DFT results

- Cu2HgSiSe4 (I-42m, No. 121), ε_biax = -1.5% in the (001) plane: PET-OMAD-S (machine-learned potential) lowest optical phonon at the zone centre (negative if imaginary) 35.87 cm⁻¹
- VMn2 (C2/m), on the lattice of VMo2: r2SCAN+rVV10 (remark: doubtful) net magnetic moment 1.41 μB per atom
- Pt-Pd-Al compound Pt2PdAl (Fmmm, No. 69): HSE06 formation energy -0.83 eV per atom
- Ca2MgH6 (calcium magnesium hydride) (P-3m1, No. 164): SCAN volume 10.3 Å³ per atom
- Rh-Ni-Mg-In compound Rh2Ni2Mg3In (Fmmm, No. 69): r2SCAN (remark: without LO-TO splitting) highest zone-center phonon frequency 342 cm⁻¹
- InAl2N3 (indium aluminum nitride) (Imm2, No. 44), ε_biax = +3.6% in the (001) plane: r2SCAN energy relative to the unstrained cell 21.17 meV/atom, mean in-plane stress, positive in tension 7.679 GPa
- InZnRhO4 (Imma): GW (G₀W₀@HSE06) computed band gap 2.71 eV
- MgTiZr2C (P4/mmm): AM05 density of states within about 0.2 eV of the Fermi level 0.630 states/eV per atom
- InGaB2N4 (I-42m, No. 121): HLE17 mean electron effective mass 0.28 electron masses
- Rb2ZrCl6 (rubidium zirconium chloride) (R-3, No. 148), ε_biax = +3.6% in the (11-20) plane: r2SCAN+D3(BJ) (remark: without LO-TO splitting) highest zone-center phonon frequency 326 cm⁻¹
- LuInO3 (lutetium indium oxide) (P21/m, No. 11), lattice fixed to that of LuYO3: HSE06 computed band gap 2.85 eV
- Sc3HF2Br3I3 (Cm, No. 8): HSE06+D3(BJ) (remark: doubtful) hole mass (harmonic mean over directions) 0.584 m_e
- Sc4Sb3Se (Cmmm, No. 65): MACE-MPA-0 (machine-learned potential) bulk modulus 63 GPa
- Mg2V2I3Br5 (Cm, No. 8): HLE17 (remark: not the ground state) net magnetic moment 0.50 μB per atom
- ZnHfSiO5 (C2/c, No. 15): SevenNet-0+D3(BJ) (machine-learned potential) formation energy -2.77 eV per atom
- Sc-Zr-Ru-Ir compound ScZrRuIr (F-43m, No. 216): WC (remark: doubtful) mean Fermi velocity 3.550 10⁵ m/s
- Rb2OsO2F4 (C2/m, No. 12), +2.25% [010]/[100] shear strain: PBEsol computed band gap 1.18 eV
- CaPbTe2 (R-3m): rMS-RPBEl volume 34.7 Å³ per atom
- In2GaNSb2 (P3m1), +1.5% biaxial strain in the (11-20) plane: PBEsol volume 26.0 Å³ per atom
- Ti2SSeTe2 (P3m1, No. 156): r2SCAN+rVV10 volume 24.3 Å³ per atom
- Mo-Ru-Ag-Al compound Mo2Ru4AgAl (R-3m, No. 166): vdW-DF-cx volume 14.3 Å³ per atom
- Ba2SrMn2O8 (barium strontium manganese oxide) (R-3m, No. 166), ε_biax = -0.75% in the (0001) plane: PBEsol net magnetic moment 0.31 μB per atom
- Sr-Mg-Ir-Ga compound SrMgIrGa (R3m, No. 160), lattice fixed to that of SrMgNiGa: rVV10 density of states within about 0.2 eV of the Fermi level 0.550 states/eV per atom
- Na2CdSnCl6 (sodium cadmium tin chloride) (R3, No. 146): PBEsol elastic constant C13 23.27 GPa, elastic constant C33 37.97 GPa, elastic constant C44 11.78 GPa, Poisson's ratio (Hill average) 0.352, longitudinal speed of sound in a polycrystal 3.616 km/s, transverse speed of sound in a polycrystal 1.726 km/s